Calculated properties

* SnGe$_{2}$SiO$_{8}$ (space group C2/m), +3% biaxial strain parallel to (001): PBE0@PBE calculated lowest direct bandgap 4.330 eV
* HgZnS$_{2}$ (space group P3m1): Stillinger-Weber (force field) (remark: without LO-TO splitting) maximum zone-center phonon frequency (no LO-TO splitting) 449 1/cm
* Hf$_{4}$WC$_{5}$ (space group R$\bar{3}$m), -1% biaxial strain parallel to (0001): GGA-PBEsol DOS within ~0.2 eV of E$_{F}$ 0.194 states/eV per atom, energy difference ΔE with respect to the unstrained lattice 4.086 meV atom⁻¹, average of the two in-plane principal stresses (tension taken as positive) -5.847 GPa
* Mg$_{2}$CdSbCl$_{3}$ (space group P4/mmm), constrained to the Mg$_{2}$CdAsCl$_{3}$ lattice: GGA-PBE average nearest-neighbor distance 2.665 angstrom, average distance from the Sb site to its 6 nearest neighbors 2.715 angstrom
* marcasite ruthenium diphosphide: LDA (VWN) calculated lowest direct bandgap 0.936 eV
* BaSrNbO4 (space group I4mm): MACE-MPA-0 (machine-learned potential) (remark: without LO-TO splitting) maximum zone-center phonon frequency (no LO-TO splitting) 502 1/cm
* CoNi$_{2}$Cu$_{4}$ (space group Imm2): MACE-MPA-0 (machine-learned potential) formation energy per atom 0.08 eV/atom
* Mo$_{2}$Pt$_{3}$Pd (space group Pmm2): vdW-DF2 atomic volume 16.7 Å3/atom
* PbO (space group Pmn21): GGA-PBE (remark: doubtful) effective mass of electrons 0.27 m_e
* Th2ZnN3 (space group Immm): LDA formation energy per atom -1.47 eV/atom
* AlIn2N3 (space group P-3m1): PET-OMAD-S (machine-learned potential) formation energy per atom -0.24 eV/atom
* YGaN2 (space group P4/mmm): GGA-PBEsol crystal density 6.231 g/cm3, average nearest-neighbor distance 2.305 angstrom, a 3.285 angstrom, lattice constant c 4.610 angstrom, average distance from the Ga site to its 6 nearest neighbors 2.317 angstrom
* HZO (space group Pmmn), at 8 gigapascals: PBE0@PBE calculated band gap 6.89 eV
* titanium oxydifluoride (space group P4/mmm), at 4.5 gigapascals: LDA atomic volume 13.2 Å3/atom
* CdRhPtBi (space group F$\bar{4}$3m): MACE-MPA-0 (machine-learned potential) formation energy per atom -0.07 eV/atom
* Sb2S3, sheet, +0.8% biaxial strain in its plane: GGA-PBE ionization energy 5.70 eV